Compound & Symmetry & System & Method & Lowest optical-branch frequency at the BZ center (negative for an imaginary mode) [cm⁻¹] \\
\hline
cadmium lead bismuth arsenide Cd2Pb2BiAs3 & C2 & - & r2SCAN & 29.72 \\
silver zinc indium sulfide AgZn3InS5 & P1 & pressurized to 2 GPa & PBEsol & 43.82 \\
Ag2In & Cmcm & +0.75% biaxial strain in the (001) plane & SevenNet-0 (machine-learned potential) & 46.12 \\
CdGaAsS & R3m & - & LDA & 50.28 \\